DFT results

KSrZrNbO6 in P4/nmm, +0.75% biaxial strain in the (001) plane; PET-MAD-S 1.6 (machine-learned potential); E(ε) − E(0): 1.777 meV/atom; ⟨σ_∥⟩ (tension positive): 2.774 GPa
ilmenite TiFeO3 in #148, (0001) biaxial strain, ε = +1.2%; MACE-MPA-0 (machine-learned potential); E(ε) − E(0): 2.870 meV/atom; ⟨σ_∥⟩ (tension positive): 3.418 GPa
NaMgAs in P4/nmm, -1.5% uniaxial strain along [100], other dimensions held; r²SCAN; E(ε) − E(0): 1.388 meV/atom; applied uniaxial stress (σ > 0 for tension): -1.316 GPa
TiMoN in #119, (001) biaxial strain, ε = +1.6%; PET-OMat-S (machine-learned potential); E(ε) − E(0): 5.795 meV/atom; ⟨σ_∥⟩ (tension positive): 4.561 GPa
TaV4WC6 in #174, (0001) biaxial strain, ε = -1.6%; PET-OMat-S (machine-learned potential); E(ε) − E(0): 9.501 meV/atom; ⟨σ_∥⟩ (tension positive): -9.868 GPa
CoAl7 in #10, (001) biaxial strain, ε = -1.5%; EAM (force field); E(ε) − E(0): 4.144 meV/atom; ⟨σ_∥⟩ (tension positive): -2.813 GPa
MoSe2 (molybdenum diselenide), nanosheet, uniaxially strained in-plane by -2.4%, normal to a shortest lattice vector; GFN1-xTB (tight binding); E(ε) − E(0): 4.603 meV/atom; uniaxial stress (tension positive): -1.931 N/m
spinel cadmium chromium sulfide, (001) biaxial strain, ε = -0.5%; PET-OMat-S (machine-learned potential); E(ε) − E(0): 0.244 meV/atom; ⟨σ_∥⟩ (tension positive): -0.425 GPa
ordered Zr0.5Hf0.5O2 in #119, (001) biaxial strain, ε = +3%; PET-MAD-S 1.6 (machine-learned potential); E(ε) − E(0): 21.09 meV/atom; ⟨σ_∥⟩ (tension positive): 7.794 GPa
CoFeNi2 in P4mm, +2% uniaxial strain along [001], other dimensions held; EAM (force field); E(ε) − E(0): 2.628 meV/atom; applied uniaxial stress (σ > 0 for tension): 3.694 GPa
ordered Cd0.2Mg0.8O in #119, -2.4% (001) biaxial strain, out-of-plane dimension fixed; GGA-PBEsol; E(ε) − E(0): 12.40 meV/atom; ⟨σ_∥⟩ (tension positive): -6.532 GPa
CdSnO3 (cadmium metastannate) in #12, (001) biaxial strain, ε = -3%; PET-OMAD-S (machine-learned potential); E(ε) − E(0): 11.24 meV/atom; ⟨σ_∥⟩ (tension positive): -4.733 GPa
ordered Hg0.5Zn0.5S0.5Se0.5 in #156, (10-10) biaxial strain, ε = -3.6%; GGA-PBEsol; E(ε) − E(0): 18.14 meV/atom; ⟨σ_∥⟩ (tension positive): -3.331 GPa
Cd5S3Se2 in R3m, +1% biaxial strain in the (0001) plane; PET-OMAD-S+D3(BJ) (machine-learned potential); E(ε) − E(0): 1.386 meV/atom; ⟨σ_∥⟩ (tension positive): 0.887 GPa
CuWO4 in P-1, +1% uniaxial strain along [010]; MACE-MPA-0 (machine-learned potential); E(ε) − E(0): 0.483 meV/atom; applied uniaxial stress (σ > 0 for tension): 1.308 GPa
MgZn5O6 in P31m, +2% biaxial strain in the (10-10) plane, other dimensions held; PET-OMAD-S (machine-learned potential); E(ε) − E(0): 8.729 meV/atom; ⟨σ_∥⟩ (tension positive): 5.671 GPa
CSi3 in #156, +2.4% (0001) biaxial strain, out-of-plane dimension fixed; r²SCAN (remark: doubtful); E(ε) − E(0): 14.22 meV/atom
InGa3Al2N6 in #8, (001) biaxial strain, ε = -1.5%; SevenNet-0 (machine-learned potential); E(ε) − E(0): 6.545 meV/atom; ⟨σ_∥⟩ (tension positive): -5.947 GPa
ordered Sn0.5Ge0.5Se, nanosheet, uniaxial strain ε_xx = +1%, x ∥ shortest lattice vector; MACE-MPA-0 (machine-learned potential); E(ε) − E(0): 0.211 meV/atom; uniaxial stress (tension positive): 0.147 N/m
MgZn2O3 in Cmc21, +3% biaxial strain in the (001) plane, other dimensions held; rigid-ion Morse (force field); E(ε) − E(0): 20.07 meV/atom; ⟨σ_∥⟩ (tension positive): 8.427 GPa
ordered InAs0.5Sb0.5 in #115, (100) biaxial strain, ε = -2.25%; r²SCAN; E(ε) − E(0): 9.796 meV/atom; ⟨σ_∥⟩ (tension positive): -2.241 GPa
SnGe6Si3 in Cm, -1.2% uniaxial strain along [100]; GGA-PBEsol; E(ε) − E(0): 1.432 meV/atom; applied uniaxial stress (σ > 0 for tension): -1.674 GPa
HgZnTe2 in P-4m2, -3% biaxial strain in the (110) plane; Stillinger-Weber (force field); E(ε) − E(0): 10.07 meV/atom; ⟨σ_∥⟩ (tension positive): -1.817 GPa
HgZnSnS4 in I-4, -4.5% uniaxial strain along [110], other dimensions held; PET-OMat-S (machine-learned potential); E(ε) − E(0): 9.109 meV/atom; applied uniaxial stress (σ > 0 for tension): -2.617 GPa
ordered Si0.375Ge0.625 in #215, (001) biaxial strain, ε = -1%; CHGNet 0.3.0 (machine-learned potential); E(ε) − E(0): 0.151 meV/atom; ⟨σ_∥⟩ (tension positive): -0.185 GPa
zincblende germanium carbide, (001) biaxial strain, ε = +2%; revPBE+D3(BJ); E(ε) − E(0): 10.32 meV/atom; ⟨σ_∥⟩ (tension positive): 6.789 GPa
NiPtAg2Cu4 in #123, (001) biaxial strain, ε = -2.4%; EAM (force field); E(ε) − E(0): 2.253 meV/atom; ⟨σ_∥⟩ (tension positive): -0.878 GPa
ordered Sn0.2Si0.8C in #160, (0001) biaxial strain, ε = -1%; SevenNet-l3i5 (machine-learned potential); E(ε) − E(0): 3.666 meV/atom; ⟨σ_∥⟩ (tension positive): -5.111 GPa
In2GeSiO7 in #8, uniaxial strain ∥ [100]: -0.75%; GGA-PBEsol; E(ε) − E(0): 0.270 meV/atom; applied uniaxial stress (σ > 0 for tension): -0.748 GPa
ordered Cd0.25Zn0.75S0.5Te0.5 in #35, uniaxial strain ∥ [001]: +1%; PET-OMAD-S (machine-learned potential); E(ε) − E(0): 0.317 meV/atom; applied uniaxial stress (σ > 0 for tension): 0.414 GPa
FeSbAs in Pmn21, +1% biaxial strain in the (001) plane; GGA-PBE; E(ε) − E(0): 3.013 meV/atom; ⟨σ_∥⟩ (tension positive): 2.732 GPa
InNbO2Te2 in P21, +2% uniaxial strain along [001]; PET-OMat-S (machine-learned potential); E(ε) − E(0): 1.064 meV/atom; applied uniaxial stress (σ > 0 for tension): 0.767 GPa